Computed values

crystal  symmetry  case  method  calculated smallest direct bandgap minus fundamental bandgap of an isolated layer [eV]  depth of the highest occupied state below the vacuum level in an isolated layer [eV]  vacuum-level shift from one side of a freestanding layer to the other [eV]  calculated E<sub>g</sub>(monolayer) − E<sub>g</sub>(bulk) [eV]  areal magnetization of an isolated monolayer [μB per nm²]
HfS<sub>2</sub>  P6<sub>3</sub>/mmc, No. 194  -  r2SCAN+rVV10  0.29  7.22  0.00  0.96  0
UTaO<sub>5</sub>F  P-1, No. 2  orbitals: F O Ta U  r2SCAN+rVV10  0.00  9.14  0.00  0.01  0